DFT results

DFT-r2SCAN gives an extra Be atom in amorphous Zr41Si11N48 (relaxed from the largest voids, mean over sites) (remark: a learned potential made the glass) a magnetic moment of Be (at the easiest hop's saddle) of 0 μB and a distance from Be to its nearest atom (at the easiest hop's saddle) of 1.65 Å.